DFT results

1T-platinum disulphide (#164), neutral point defect V_S
functional: r2SCAN+rVV10 with the RPA's correction
sulfur vacancy energy E_vac with the random-phase approximation (RPA) correction: 2.15 eV

rhombohedral BaHf4S8 (#166), neutral point defect V_S
functional: r2SCAN+rVV10 with the RPA's correction
sulfur vacancy energy E_vac with the random-phase approximation (RPA) correction: 4.42 eV